{"formula": "AgKTe", "sg": "No. 194", "xc": "r²SCAN+rVV10", "calculated smallest direct gap including spin–orbit coupling (SOC) [eV]": 0.82}
{"formula": "Ag2CsRb3Sb2", "sg": "No. 6", "xc": "r²SCAN+rVV10", "calculated smallest direct gap including spin–orbit coupling (SOC) [eV]": 1.37}
{"formula": "BrS2Tl5", "sg": "No. 140", "xc": "r²SCAN+rVV10", "calculated smallest direct gap including spin–orbit coupling (SOC) [eV]": 0.45}
{"formula": "KZn2AcF8", "sg": "I-4", "xc": "r2SCAN", "calculated smallest direct gap including spin–orbit coupling (SOC) [eV]": 5.87}
{"formula": "CdCl8Li3Tl3", "sg": "No. 166", "xc": "r²SCAN+rVV10", "calculated smallest direct gap including spin–orbit coupling (SOC) [eV]": 2.85}
{"formula": "F9SnTl3Zn2", "sg": "No. 164", "xc": "r2SCAN", "calculated smallest direct gap including spin–orbit coupling (SOC) [eV]": 2.83}
{"formula": "RbTlBeCl4", "sg": "P21/m", "xc": "r²SCAN+rVV10", "calculated smallest direct gap including spin–orbit coupling (SOC) [eV]": 4.72}
{"formula": "AcAsCuH", "sg": "No. 156", "xc": "r2SCAN", "calculated smallest direct gap including spin–orbit coupling (SOC) [eV]": 1.05}
{"formula": "KYSnSe4", "sg": "P21", "xc": "r²SCAN+rVV10", "calculated smallest direct gap including spin–orbit coupling (SOC) [eV]": 2.08}
{"formula": "Br3CuH2O2Pb2", "sg": "No. 142", "xc": "r²SCAN+rVV10", "calculated smallest direct gap including spin–orbit coupling (SOC) [eV]": 1.64}
{"formula": "AgBiF2Se", "sg": "No. 63", "xc": "r2SCAN", "calculated smallest direct gap including spin–orbit coupling (SOC) [eV]": 2.23}
{"formula": "C11H11IN4O", "sg": "No. 2", "xc": "r²SCAN+rVV10", "calculated smallest direct gap including spin–orbit coupling (SOC) [eV]": 1.71}
{"formula": "BiCd3GaO6", "sg": "R3m", "xc": "r2SCAN", "calculated smallest direct gap including spin–orbit coupling (SOC) [eV]": 1.40}
{"formula": "I3LaO9", "sg": "No. 9", "xc": "r2SCAN", "calculated smallest direct gap including spin–orbit coupling (SOC) [eV]": 3.62}
{"formula": "RbSnPS4", "sg": "P21/m", "xc": "r²SCAN+rVV10", "calculated smallest direct gap including spin–orbit coupling (SOC) [eV]": 2.00}
{"formula": "AgBiF2S", "sg": "No. 63", "xc": "r2SCAN", "calculated smallest direct gap including spin–orbit coupling (SOC) [eV]": 2.65}
{"formula": "O8P2RbTa", "sg": "No. 147", "xc": "r2SCAN", "calculated smallest direct gap including spin–orbit coupling (SOC) [eV]": 4.13}
{"formula": "K2MgCdSb2", "sg": "P-4m2", "xc": "r²SCAN+rVV10", "calculated smallest direct gap including spin–orbit coupling (SOC) [eV]": 0.65}
{"formula": "Br5CdGeTl", "sg": "No. 15", "xc": "r²SCAN+rVV10", "calculated smallest direct gap including spin–orbit coupling (SOC) [eV]": 2.65}
{"formula": "Cl6NaTl2Y", "sg": "No. 14", "xc": "r²SCAN+rVV10", "calculated smallest direct gap including spin–orbit coupling (SOC) [eV]": 4.44}
{"formula": "TlPt3O4", "sg": "Fm-3m", "xc": "r2SCAN", "calculated smallest direct gap including spin–orbit coupling (SOC) [eV]": 0.94}
{"formula": "GePtSe3", "sg": "No. 12", "xc": "r²SCAN+rVV10", "calculated smallest direct gap including spin–orbit coupling (SOC) [eV]": 0.79}
{"formula": "Ba4O12ReScW", "sg": "No. 160", "xc": "r2SCAN", "calculated smallest direct gap including spin–orbit coupling (SOC) [eV]": 2.29}
{"formula": "CdI4K2", "sg": "No. 11", "xc": "r²SCAN+rVV10", "calculated smallest direct gap including spin–orbit coupling (SOC) [eV]": 3.05}